compound & system & theory & remark & repeat distance along the metal-oxygen chains [angstrom] & halogen-bridged-axis lattice constant [angstrom] & out-of-plane distance Δz between the two surface atomic planes [angstrom] & dimerization of the metal atoms, long minus short metal–metal separation across the halogen bridges [angstrom] \\
\hline
2D TaOBrI of NbOI₂ type with alternating Br–I bridge order and metal pairing across Br & polar initial guess, then relaxed & LDA & not checked against measurements; it has no polar well & 3.833 & 7.159 & 4.18 & 1.256 \\